According to DFT-PBEsol, intermetallic Zr4Ti2WBi (Amm2, no. 38) has a bulk modulus B of 115 GPa.

At the DFT-r2SCAN level, KAg3ZrSe2S2 (Cmm2) (+3% biaxial strain in the (001) plane) shows a volume per atom of 29.0 Å³ per atom.

According to SevenNet-l3i5 (machine-learned potential), LiRuS3 (R-3) has a bulk modulus B of 47 GPa.

At the DFT-r2SCAN level, HfSiC2 (R3m, no. 160) (+2.25% strain along [0001], no Poisson relaxation) shows a strong-absorption onset (α = 10 μm⁻¹) of 2.014 eV, a reflectance at 589 nm of 35.27 %, a refractive index n (λ = 589 nm) of 3.826, an Im(ñ) at 589 nm of 0.593, a refractive index n (λ = 193 nm) of 2.563 and an Im(ñ) at 193 nm of 2.126.

At the DFT (LDA) level, tin selenide (P6_3mc, no. 186) shows a ΔE relative to I4/mmm of 120.2 meV atom⁻¹.

According to TM, Ti2WSi2C5 (R3m, no. 160) has an electronic density of states near the Fermi level (within about 0.2 eV) of 0.330 states/eV per atom.

According to mTASK, RhSnTe (P21/c) has a median energy of optical excitations of 2.565 eV.

According to DFT-PBEsol, intermetallic HfZrRuCo (F-43m, no. 216) has a magnetic moment per atom of 0.22 Bohr magnetons per atom.

At the DFT-PBEsol level, La4In5Se13 (Pbam) (remark: without LO-TO splitting) shows a highest phonon wavenumber at q = 0 (without LO–TO splitting) of 232 1/cm.

At the vdW-DF2 level, intermetallic Au6AgAl2 (Fmmm, no. 69) (remark: doubtful: it includes the strain energy of another functional's geometry) shows a heat of formation of -0.01 eV/atom.

According to MACE-MPA-0 (machine-learned potential), In2AlSb3 (I4/mmm) (-1.5% uniaxial strain along [110]) has a strain energy of 2.036 meV atom⁻¹ and a stress along the uniaxial loading direction (positive for tension) of -1.646 GPa.

At the DFT-HSE06 level, AgSbSe (Pnma, no. 62) (ε_[001] = -0.8%, uniaxial) shows a theoretical lowest direct band-gap energy E_dir of 0.681 eV.

According to DFT (LDA), rock-salt yttrium monoselenide (Fm-3m, no. 225) (+1.6% strain along [001], no Poisson relaxation) has an electronic density of states near the Fermi level (within about 0.2 eV) of 0.487 states/eV per atom, a Fermi-surface average of vF of 8.479 10⁵ m/s, a strain energy of 3.857 meV atom⁻¹ and a stress along the uniaxial loading direction (positive for tension) of 3.357 GPa.

According to DFT-r2SCAN, Nb2Ta2SiP7 (P1, no. 1) has a heat of formation of -0.66 eV/atom.

According to DFT-HSE06, intermetallic VZnGa (P6_3/mmc, no. 194) (under 3 GPa) has an electronic density of states near the Fermi level (within about 0.2 eV) of 0.414 states/eV per atom, a spin polarisation of the electronic states near the Fermi level of -33.06 % and a maximum site-projected spin moment of 2.258 μB.

According to SevenNet-0 (machine-learned potential), the potassium lithium cadmium selenide KLiCdSe2 (C2/m, no. 12) (remark: without LO-TO splitting) has a highest phonon wavenumber at q = 0 (without LO–TO splitting) of 297 1/cm.